{"compound": "amorphous Si3N4 with 4.3 NH2 and 4.3 NH per nm²", "system": "reaction N-H* + MoO2Cl2 → N-MoO2Cl* + HCl at a full inhibitor layer of phenol (bound by phenol → C6H5O* + H*; 1.7 per nm²), 1.16 nm² cell, gas at 10 Pa", "method": "transition-state theory on r2SCAN+rVV10", "remark": "not checked against measurements; its edge-sharing tetrahedra may be unusually reactive; one patch of a glass that a learned potential made; the slab has a lower form; with estimated vibrations", "log10 of the rate constant of desorption of the gaseous product in s⁻¹ (400 °C)": 11.7, "log10 of the reaction probability per collision (400 °C)": -3.4}
{"compound": "amorphous SiO2 with 4.1 OH per nm²", "system": "reaction O-H* + SiH3(nBu) → O-SiH2(nBu)* + H2 (SiH3(nBu) = butylsilane), 1.45 nm² cell, gas at 10 Pa", "method": "transition-state theory on optB88-vdW//r2SCAN+rVV10", "remark": "not checked against measurements; one patch of a glass that a learned potential made; the slab has a lower form", "log10 of the rate constant of desorption of the gaseous product in s⁻¹ (250 °C)": 12.2}
{"compound": "amorphous Al2O3 with 7.2 OH per nm²", "system": "reaction [C5H9O2]* + Mo(CO)6 → [C5H9O2]Mo(CO)5* + CO at a full inhibitor layer of pivalic acid (bound by tBuCOOH + OH* → C5H9O2* + H2O; 3.6 per nm²), less one molecule per cell,, 1.11 nm² cell, gas at 10 Pa", "method": "transition-state theory on r2SCAN+rVV10", "remark": "not checked against measurements; one patch of a glass that a learned potential made; the slab has a lower form; with estimated vibrations", "log10 of the rate constant of desorption of the gaseous product in s⁻¹ (250 °C)": 12.7, "log10 of the reaction probability per collision (250 °C)": -16.3}
{"compound": "amorphous WO3 with 4.1 OH per nm² (a model of tungsten's native oxide)", "system": "reaction C3H9Si* + H2 → C3H10Si + H* at a full inhibitor layer of (dimethylamino)trimethylsilane (bound by SiMe3(NMe2) + H* → SiC3H9* + C2H7N; 2.7 per nm²), 1.46 nm² cell, gas at 10 Pa", "method": "transition-state theory on ωB97M-V//r2SCAN+rVV10", "remark": "r2SCAN+rVV10 missed its lab check on layers' densities and losses; one patch of a glass that a learned potential made", "log10 of the rate constant of desorption of the gaseous product in s⁻¹ (250 °C)": 12.7}